formula, case, method, remark, energy of the transition state relative to the neutral dangling bond alone and H2 in the gas [eV]
N dangling bond (backed by three Ga) near the interface of Si3N4 on GaN(1-100), "1.0 Å into the GaN from interface 2, total charge 0, reaction: N• + H2 → N-H + H", RPBE, "one path at one site in one model; a doubtful saddle; no saddle lies above both ends; more than one step, with one saddle converged; not checked against measurements", 1.40